Calculated properties

Li8Sb2Te (Immm); r²SCAN; energy above hull: 23 meV/atom; cohesive energy: 2.66 eV/atom; density: 3.35 g/cm³; formation energy with spin-orbit coupling: -0.841 eV/atom